HSE06 gives the (100) surface of CaPdPtGe2 (P4/nmm) (6.5-Å-thick slab) a calculated E_g of 0.0 eV.